First-principles data

At the LDA level, WC-type niobium(III) nitride(112̄0) in P6̄m2, #187 (film 8.9 angstroms in thickness) (remark: doubtful: it includes the strain energy of another functional's geometry) shows a surface energy of 3.35 J m⁻².
At the PET-OMat-S (machine-learned potential) level, the (100) surface of orthorhombic TiSiO₄ (titanium orthosilicate) in Cmmm, #65 (film 15.7 angstroms in thickness) shows a surface energy of 0.67 J m⁻².